At the r2SCAN level, an O atom (bonded to 4 In; 2.66 Å from the defect) at interstitial H (charge -1; as a hydroxyl; nearest metals In at 2.5 Å, In at 2.6 Å, In at 2.6 Å, In at 2.7 Å and In at 3.0 Å) in non-crystalline In-Zn oxide of metal composition In:Zn = 5:1 (remark: such values missed their lab check; a learned potential made the glass; it may ionize in a larger cell; metals trap two of the electrons, and in HSE06 such forms are almost never as stable as charge +1; includes a lasting rearrangement of the glass) shows a quadrupole coupling C_Q of ¹⁷O of -2.47 MHz and a field-gradient asymmetry η of 0.52.
According to r2SCAN, an O atom (bonded to 1 In, 1 Ga and 2 Zn; 3.06 Å from the defect) at interstitial H (charge -1; as H on metal; nearest metals Zn at 1.6 Å, Ga at 1.8 Å, Zn at 2.8 Å, Zn at 2.9 Å and Ga at 2.9 Å) in amorphous phase of In-Ga-Zn-O with 1:3:2 cation stoichiometry (remark: such values missed their lab check; a learned potential made the glass; usually not the lowest form at this charge) has a quadrupole coupling C_Q of ¹⁷O of -1.56 MHz and a field-gradient asymmetry η of 0.24.
According to HSE06 on r2SCAN geometries, an O atom (bonded to 1 In and 2 Zn at 1.89 to 2.03 Å) in low-density a-InGaZnO4 (ρ = 4.75 g/cm³) (defect-free, quenched sample 7) (remark: such values missed their lab check; a learned potential made the glass) has a quadrupole coupling C_Q of ¹⁷O of 5.73 MHz.
At the LAK on r2SCAN geometries level, an O atom (bonded to 1 Ga and 2 Zn; 2.96 Å from the defect) at an O vacancy holding one H (charge +1; as H on metal; the missing O was bonded to 1 Ga and 3 Zn; nearest metals Zn at 1.7 Å, Zn at 1.9 Å, Zn at 2.2 Å, Ga at 2.9 Å and Zn at 2.9 Å) in amorphous In-Ga-Zn oxide (In:Ga:Zn = 1:3:6) (remark: such values missed their lab check; a learned potential made the glass) shows a quadrupole coupling C_Q of ¹⁷O of 5.15 MHz.
At the r2SCAN level, an O atom (bonded to 2 In and 1 Zn; 3.01 Å from the defect) at interstitial H (charge +1; as a hydroxyl; nearest metals Zn at 2.5 Å, Zn at 2.7 Å, Zn at 2.8 Å, In at 2.9 Å and Ga at 3.6 Å) in amorphous In-Ga-Zn oxide (In:Ga:Zn = 4:2:3) (remark: such values missed their lab check; a learned potential made the glass) shows a quadrupole coupling C_Q of ¹⁷O of 6.00 MHz and a field-gradient asymmetry η of 0.49.
At the LAK on r2SCAN geometries level, an O atom (neighbours In at 2.09 Å (which has 6 O), In at 2.14 Å (6 O), In at 2.23 Å (5 O); 2.82 Å from the defect) at interstitial H (charge -1; as H on metal; nearest metals Zn at 1.7 Å, In at 1.9 Å, Zn at 2.5 Å, Zn at 3.2 Å and In at 3.3 Å) in non-crystalline In-Zn oxide of metal composition In:Zn = 1:1 (remark: such values missed their lab check; a learned potential made the glass; usually not the lowest form at this charge) shows a quadrupole coupling C_Q of ¹⁷O of 3.81 MHz and a field-gradient asymmetry η of 0.23.
According to r2SCAN, an O atom (bonded to 2 Ga and 2 Zn; 3.51 Å from the defect) at an O vacancy holding one H (charge -1; as H on metal; the missing O was bonded to 2 Ga and 2 Zn; nearest metals Ga at 1.1 Å, Ga at 1.7 Å, Zn at 2.5 Å, Ga at 3.2 Å and Zn at 3.4 Å) in non-crystalline Ga-Zn oxide of metal composition Ga:Zn = 2:1 (remark: such values missed their lab check; a learned potential made the glass; metals trap two of the electrons, and in HSE06 such forms are almost never as stable as charge +1; includes a lasting rearrangement of the glass; the sign means little, as η is near 1) has a quadrupole coupling C_Q of ¹⁷O of -2.37 MHz and a field-gradient asymmetry η of 0.96.
According to LAK on r2SCAN geometries, an O atom (bonded to 3 Ga; to 4 Ga without the defect; 2.27 Å from the defect) at an O vacancy holding one H (charge +1; as H on metal; the missing O was bonded to 3 Ga; nearest metals Ga at 2.0 Å, Ga at 2.4 Å, Ga at 2.5 Å, Ga at 3.1 Å and Zn at 3.5 Å) in non-crystalline Ga-Zn oxide of metal composition Ga:Zn = 5:1 (remark: such values missed their lab check; a learned potential made the glass) has a quadrupole coupling C_Q of ¹⁷O of 4.94 MHz.
According to r2SCAN, an O atom (bonded to 1 In, 1 Ga and 1 Zn; 2.42 Å from the defect) at an O vacancy (charge +2; the missing O was bonded to 1 In, 1 Ga and 2 Zn; nearest metals Zn at 2.4 Å, In at 2.5 Å, Zn at 2.7 Å, Zn at 2.9 Å and Ga at 3.0 Å) in amorphous In-Ga-Zn oxide (In:Ga:Zn = 1:1:2) (remark: such values missed their lab check; a learned potential made the glass; includes a lasting rearrangement of the glass) has a quadrupole coupling C_Q of ¹⁷O of 5.01 MHz and a field-gradient asymmetry η of 0.42.
At the r2SCAN level, an O atom (bonded to 3 In and 1 Ga at 1.89 to 2.27 Å) in amorphous In-Ga oxide (In:Ga = 3:1) (defect-free, quenched sample 1) (remark: such values missed their lab check; a learned potential made the glass) shows a quadrupole coupling C_Q of ¹⁷O of 2.92 MHz and a field-gradient asymmetry η of 0.71.
At the HSE06 on r2SCAN geometries level, an O atom (bonded to 1 In, 1 Ga and 1 Zn; 3.66 Å from the defect) at an O vacancy (charge 0; the missing O was bonded to 1 In, 1 Ga and 2 Zn; nearest metals Ga at 1.6 Å, In at 1.7 Å, Zn at 2.4 Å, Zn at 2.5 Å and Zn at 3.5 Å) in amorphous In-Ga-Zn oxide (In:Ga:Zn = 4:1:1) (remark: such values missed their lab check; a learned potential made the glass) shows a quadrupole coupling C_Q of ¹⁷O of 5.51 MHz.
At the r2SCAN with semicore states level, an O atom (bonded to 2 Ga and 1 Zn at 1.80 to 1.93 Å) in amorphous Ga-Zn oxide (Ga:Zn = 1:1) (defect-free, quenched sample 1) (remark: such values missed their lab check; a learned potential made the glass) shows a quadrupole coupling C_Q of ¹⁷O of 5.48 MHz.